{"formula": "TaNbO5", "sg": "P2/m", "case": "F_O center (next to 2 Nb), site fraction 1/20", "xc": "SevenNet-l3i5 (machine-learned potential)", "substitution energy [eV]": -0.38}
{"formula": "Ga2TeSe", "sg": "R3m", "case": "P substituting for Se, under -1.2% of biaxial strain in the (0001) plane (on the ordered crystal's own axes), 1 in 7", "xc": "LDA", "remark": "doubtful: it includes the strain energy of another functional's geometry", "substitution energy [eV]": 1.12}
{"formula": "GeSi3O8", "sg": "P2/m", "case": "Ga substituting for Si (site 2 of 2), 1 in 12", "xc": "PET-OMat-S (machine-learned potential)", "substitution energy [eV]": 3.85}
{"formula": "SrZn2Sb2", "sg": "P-3m1", "case": "Cu_Zn center, site fraction 1/12", "xc": "PET-OMat-S (machine-learned potential)", "substitution energy [eV]": 0.53}
{"formula": "Si2CGe", "sg": "R3m", "case": "vanadium substitutional on silicon (3-fold site), site fraction 1/14", "xc": "PBE", "remark": "doubtful", "substitution energy [eV]": -0.74}
{"formula": "HfZrTi2O8", "sg": "Imm2", "case": "Sb substituting for Ti (site 1 of 2), 1 in 6", "xc": "r2SCAN+rVV10", "remark": "doubtful: it includes the strain energy of another functional's geometry", "substitution energy [eV]": 6.14}
{"formula": "InBSb2", "sg": "P-4m2", "case": "Sn_In center, site fraction 1/8", "xc": "PET-OMat-S (machine-learned potential)", "substitution energy [eV]": 0.39}
{"formula": "ordered Hf0.25Zr0.75O2", "sg": "Amm2", "case": "Y_Zr center (site 1 of 2), site fraction 1/6", "xc": "LDA", "remark": "doubtful: it includes the strain energy of another functional's geometry", "substitution energy [eV]": 2.13}